First-principles data

| Compound | Space group | System | Functional | Remark | Result |
|---|---|---|---|---|---|
| W2C | #162 | Y atom occupying a W lattice site (Y(W)), chemical potentials bounded by the elemental phases or spontaneous vacancy formation, competing compounds not considered | optB86b-vdW on r2SCAN geometries | not checked against measurements | solution energy of Y under W-rich conditions, relative to bulk Y 0.07 eV; solution energy of Y under C-rich conditions, relative to bulk Y -0.01 eV |
| reactant-side complex (gas-phase ligand exchange, ReF6 + AlH3 → ReHF5 + AlH2F) | - | 2S+1 = 2 | ωB97M-V//ωB97X-D3(BJ) | not checked against measurements; strong spin-orbit coupling is left out | relative enthalpy at 298 K (vs. separated reactants) -22.9 kJ/mol |
| the aqueous cleavage of the Si-H bond of SiH2(SiH3)-H (a cluster model of silicon) by water (helped by H3PO4) | - | 3 further explicit waters, etchant at 1 mol/L, direct path with no adduct | ωB97M-V/SMD//B3LYP-D4 | this method missed its lab check | gas-phase electronic contribution to the activation free energy at 25 °C 96.7 kJ/mol; continuum solvation component of the Gibbs free energy barrier at 25 °C -11.1 kJ/mol; ΔZPE‡ at 25 °C -0.8 kJ/mol; thermal enthalpy term in the activation free energy at 25 °C -1.9 kJ/mol; entropic component of the activation free energy (−TΔS, 25 °C) 53.0 kJ/mol |
| individual Mg atom on a free-standing 1H-MoTe2 monolayer in which O occupies one Te site of the upper Te plane | - | at the top of the penetration barrier | r2SCAN+rVV10 | - | atom height above the monolayer mid-plane -2.53 Å; QTAIM charge of Mg 1.56 e; Hirshfeld spin population of Mg, N↑ − N↓ 0.01 μB; total magnetization 0.0 μB; minimum Mg–Te separation 2.50 Å; minimum Mg–Mo separation 3.13 Å |
| surface step SiI* + H* → HI* + Si* over Co/Si-terminated CoSi2(110) | - | - | optB88-vdW//rev-vdW-DF2 | the same calculation in rev-vdW-DF2 missed its lab check; only an estimate, as no saddle converged | energy barrier measured from the isolated adsorbed reactants 1.59 eV |
| NbBr5/Si-terminated NbSi2(10-12) with an I precoverage of 5.2 nm⁻² | - | simulation cell of 1.53 nm² in the surface plane | rev-vdW-DF2 | an adsorbed state may be short-lived | minimum bond length from adsorbed-species bromine to surface silicon 2.59 Å; r_max(Nb–Br), adsorbate-internal bonds 2.71 Å |
| Ta(110) (clean surface) | - | ordered monolayer of the phosphonic acid C11H23O3P (R-PO(OH)2 → RPO3H* + ½ H2, R = undec-10-enyl), 2-molecule cell, 3.72 molecules/nm² | optB88-vdW on rev-vdW-DF2 geometries | not checked against measurements | energy of reaction per attached molecule starting from the unfunctionalised substrate and the gas (negative if downhill) -4.38 eV |
| bare Mo(110) | - | band of the rock of CH3 bonded to In (2 modes per cell) at the reacting site after the step InMe3 → InMe2* + Me*, 1.1 nm² cell | r2SCAN+rVV10 | such values missed their lab check in r2SCAN+rVV10; the product may have lower forms | lowest harmonic frequency in the band 668 1/cm; highest harmonic frequency in the band 691 1/cm |
| clean InN(0001) 2x2, In adatom model | - | reaction AlCH3(g) → AlCH3* (adsorption of a growth species), 1.30 nm² slab cell | rev-vdW-DF2//r2SCAN+rVV10 | not checked against measurements; its electronic state is in doubt | adsorption energy E_ads (negative if bound) -2.75 eV |
| bare Ir(111) | - | band of the C-C stretch of CH bonded to two C and Pt (the 2nd highest in wavenumber of 3 such; one mode per cell) at the reacting site after the step Pt(MeCp)Me3 → C9H15Pt* + H* (Pt(MeCp)Me3 dissociates at a C-H bond of the ring's methyl), 1.0 nm² cell | GGA-PBEsol | not checked against measurements; the product may have lower forms | infrared intensity I⊥ (per cell, field perpendicular to the surface plane) 3.1 km/mol |
| Ga-Zn-O in the amorphous phase (Ga:Zn at. ratio 1:2) | - | Zn atom (bonded to 4 O at 1.93 to 2.14 Å), pristine, quenched model 3 | r2SCAN with semicore states | such values missed their lab check; a learned potential made the glass | nuclear quadrupole coupling constant C_Q of ⁶⁷Zn 18.6 MHz |
| HfZrO4 | Pc | C on O's site, on the O site with 2 Hf + 2 Zr neighbours at a mean 2.19 Å, and after taking an electron on the O site with 2 Hf + 2 Zr neighbours at a mean 2.19 Å, net spin 0 μB at charge +4 and 1 μB at charge +3, in a metastable form at charge +3 | r²SCAN | it has rearranged away from the named sites | ΔQ (+4/+3) 4.62 amu^½ Å; max. atomic displacement, +4/+3 0.30 Å |
| short-circuited TiN(001)/PbZr0.5Ti0.5O3(001)/TiN(001) heterostructure with PbZr0.5Ti0.5O3 in the tetragonal P4mm phase | - | 16 cation planes thick, ending in (Zr,Ti)O2 below and PbO above, ordered alloy, rock-salt TiN strained to fit the film, abrupt single-domain model, polarized toward the top interface | TASK on r2SCAN+rVV10 geometries | the same calculation in HSE06 missed its lab check; the electrode is strained by up to 5.5%; sensitive to spin | Schottky barrier for electrons ΦBn (P away from the contact) 0.49 eV; electron injection barrier at the electrode to which the polarization points 0.51 eV; hole Schottky barrier height with polarization pointing away from the interface 2.91 eV; p-type Schottky barrier with polarisation pointing towards the interface 2.89 eV |
| TaSi2 | #180 | vacancy-mediated Sn diffusion, on the Si sublattice, in a pair with one Si vacancy | RPBE on r2SCAN geometries | not checked against measurements; activation energies built on it missed their lab check | migration barrier Em (∥ [1-10]) 0.97 eV; upper limit on the migration energy for diffusion in all three dimensions 1.12 eV; E_saddle,max (solute hops) − E_min (solute–vacancy pair) 0.60 eV |
| dissociative splitting of H2(ads) to 2 H(ads) over Al-terminated NiAl (100) | - | - | rev-vdW-DF2 | not checked against measurements | reaction energy relative to isolated adsorbed species, without coadsorbate interactions -1.00 eV |
| wurtzite-phase Zn0.67Mg0.33O (0001) layer between two grounded Re (0001) contacts | - | 8 cation planes thick, ordered alloy with zigzag chains of the rarer cation, hcp Re strained to fit the film, single domain, at the interface that the polarization points toward | r2SCAN+rVV10 | not checked against measurements; an interface reacted | out-of-plane separation Δz between the film's outermost cations and the electrode's terminating plane 2.54 Å; electrode rumpling (first atomic layer) 0.10 Å; Bader charge per unit area of the electrode half nearer the interface -1.42 e/nm²; Bader atomic charge averaged over the film's outermost O atoms -1.40 e; maximum height of the film's O atoms above its outermost cation plane -0.67 Å |
| regular silicon-silicon bond near the interface of SiO2 with (001) silicon (structural model 3) | - | 1.6 Å into the Si from interface 1, total charge 0, reaction: Si-Si + H2S → Si-SH + H-Si | HSE | one path at one site in one model; an end point may not be fully relaxed; more than one step, with one saddle converged; not checked against measurements | activation barrier in the forward direction 2.13 eV |
| adsorbate-free Cu (100) facet | - | surface Cu atom (bonded to 8 Cu, and to 2 C of the adsorbate; level with the adsorbate-free surface's top heavy atom; one of 2 alike) beside intact adsorbed aniline, adsorbed at an areal density of 0.99/nm² | RPBE ΔSCF on r2SCAN+rVV10 geometries | its lab check passed, but had no case like this | Cu 2p3/2 core-level binding energy relative to EF (calibrated against one experimental peak) 932.77 eV; binding energy offset of the copper 2p3/2 photoemission peak from the substrate's own peak -0.04 eV |
| protonolysis reaction HfI4 + (CH3)2NNH2 → Hf(CH3N(CH3)NH)I3 + HI in the gas phase | - | - | PBE0-D3(BJ)//ωB97X-D3(BJ) | the same calculation in ωB97M-V missed its lab check on activation energies | enthalpy of the singlet transition state for step 2 of 2 relative to the separated reactants at 298 K -17.6 kJ/mol |
| F-terminated α-Al2O3(0001) (10.2 F/nm²) | - | ligand transfer F* + BCl3 → Cl* + BFCl2, which hands Cl to a top Al atom (originally bonded to 2 O and 2 F), lateral cell area of 1.37 nm² | r2SCAN+rVV10 | not checked against measurements; the starting site has a lower form | binding energy of the reactant on the surface before reaction (negative if bound) -0.51 eV; reaction energy ΔE = E(separated products) − E(separated reactants) -0.40 eV; ΔE from separated reactants to adsorbed products, prior to desorption -0.77 eV; energy change on desorption of the gaseous product 0.36 eV |
| h-BN-like ZnS with 50% Cd substitution on the cation sublattice, layers constrained to be planar | - | zero pressure, one Zn24Cd24S48 SQS | r2SCAN+rVV10 | - | mean Zn charge state from Bader partitioning, positive for electron loss 1.00 e; mean Cd charge state from Bader partitioning, positive for electron loss 0.98 e; mean S charge state from Bader partitioning, positive for electron loss -0.99 e |
| Bi at the Cu(111)/TaN(0001) coincidence interface with Ta-terminated WC-type TaN | - | most stable interstitial site that displaces no host atom, one solute atom per 0.66 nm², matched at 4:3 surface cells, rotated by 30°, TaN strained by -0.6% and -0.6% | r²SCAN | not checked against measurements; an idealized interface, with no sites tried inside the TaN | segregation energy ΔE_seg from a bulk Cu substitutional site (negative if bound) 1.33 eV |
| gaseous ZrH2Cl2 | - | name: dichlorodihydridozirconium | G0W0@ωB97X-D3(BJ)//ωB97X-D3(BJ) | not checked against measurements | IE of occupied level 7, numbered from the top with degenerate levels merged 13.7 eV; IE of occupied level 8, numbered from the top with degenerate levels merged 24.8 eV; IE of occupied level 9, numbered from the top with degenerate levels merged 38.5 eV |
| Zn substituting for Al at the Σ5 (310)[001] symmetric tilt grain boundary in θ-CuAl2 | - | segregant areal density 2.2 nm^-2 | LAK + Landauer transport | the same calculation in r2SCAN missed its lab check on pure metals' clean boundaries; may include another fault beside the boundary; may not be converged | impurity-induced excess boundary resistance (resistance × area) 0.013 fΩ m²; ASR (area-specific resistance) 0.537 fΩ m²; average probability of electron reflection 32.8 %; G/A (Landauer) 0.6109 ×10¹⁵ S/m² |